Calculated properties

- cubic Tl3TaSe4 (thallium tantalum selenide) in I-43m, cubic: r²SCAN+rVV10 crystal elongation from the Wulff construction 1, degree of flatness of the equilibrium particle shape 1, dominant facet family's share of the equilibrium crystal shape (ECS) area 90 %, Wulff-shape surface energy Σγ_hkl A_hkl/ΣA_hkl 0.259 J m-2, formation energy of a 5-nanometer particle -0.612 eV atom⁻¹, Wulff crystal sphericity 0.93
- monoclinic Sc5CO5 in C2/m, monoclinic: r2SCAN meta-GGA atomic volume 11.9 Å^3/atom
- cubic Pb3GeTe4 in Pm-3m, cubic: r²SCAN+rVV10 calculated density 7.70 g cm⁻³, energy relative to competing phases 64 meV per atom, atomization energy per atom 3.24 eV atom⁻¹
- monoclinic TeS4O14 in P2_1/c, monoclinic: r²SCAN+rVV10 hole polaron level above the VBM 3.10 eV, EST(h⁺) 1.389 eV
- Hf15Ge16Sb in Cm: DFT (PBEsol) calculated density 11.33 g cm⁻³, energy relative to competing phases 90 meV per atom, electronic density of states at the Fermi level N(EF) 0.24 per eV per atom
- tetragonal HfVGe in I4/mmm, tetragonal, (114) slab: DFT (PBEsol) γ_surf 2.33 J m-2
- orthorhombic TaVCo in Amm2, orthorhombic, (001) slab: r2SCAN meta-GGA γ_surf 2.96 J m-2
- monoclinic Cu7PdSb8F48 in C2/m, monoclinic: r2SCAN meta-GGA (remark: the magnetic order is undecided) magnetization M 0.00 μB per atom
- rhombohedral LuBi3O6 in R-3, rhombohedral: r2SCAN meta-GGA calculated density 8.83 g cm⁻³, energy relative to competing phases 67 meV per atom, atomization energy per atom 4.68 eV atom⁻¹
- tetragonal Sr15MgGe16O48 in I4mm, tetragonal, no spin: r²SCANh calculated density 6.25 g cm⁻³
- natisite-type lithium titanium silicate: r2SCAN meta-GGA incompressibility 114 GPa
- triclinic ordered In0.25Ga1.75O3 in P-1, triclinic: r²SCAN for the defects, against the other code's G0W0 band edges p-type doping limit above the G0W0 VBM 1.53 eV
- cubic GaCr4Se8 in F-43m, cubic: r2SCAN meta-GGA calculated density 5.35 g cm⁻³, energy relative to competing phases 4 meV per atom, atomization energy per atom 3.63 eV atom⁻¹, electronic density of states at the Fermi level N(EF) 0.65 per eV per atom
- triclinic MnFe4Ga in P-1, triclinic, (021) slab: r2SCAN meta-GGA electron work function 4.58 eV
- L12 Zr3Al: r²SCAN+rVV10 shear modulus G 60 GPa, Young's modulus E 152 GPa [experimental value: Young's modulus = 135 GPa (L1_2)]
- scheelite YLF: r²SCAN (on a learned potential's structures, which DFT didn't relax again where its forces were small, with any size correction from that potential's own relaxations) 3D F vacancy migration barrier 0.489 eV
- hexagonal La3MgBi5 in P6_3/mcm, hexagonal, (30-34) slab: r²SCAN+rVV10 γ_surf 0.75 J m-2
- Hf3GeO8 in I-42m, (105) surface: r2SCAN meta-GGA γ_surf 1.66 J m-2
- monoclinic Ti3SnO8 in P2, monoclinic: HSE06 with spin-orbit coupling where it matters, at 300 K n-type DOS effective mass md* at the HSE06 level 1.61 m0
- Al3BN4 in Cm: HSE06 hybrid DFT magnetization M 0.00 μB per atom
- orthorhombic Nd3Te2 in Pnma, orthorhombic, (100) slab: r2SCAN meta-GGA γ_surf 0.72 J m-2
- trigonal Li3GdSb2 in P-3m1, trigonal: r2SCAN meta-GGA largest atomic magnetic moment 7.07 Bohr magnetons, volume magnetization μ0M 0.00 T, energy advantage of parallel spin alignment over the best alternative arrangement -1 meV per magnetic atom
- orthorhombic NaInS2 in Pna2_1, orthorhombic, (100) slab: r2SCAN meta-GGA (remark: perhaps lowered by a distortion) γ_surf 0.45 J m-2
- monoclinic Sr2MnSn2O8 in C2/m, monoclinic, (100) slab: r²SCAN+rVV10 γ_surf 1.01 J m-2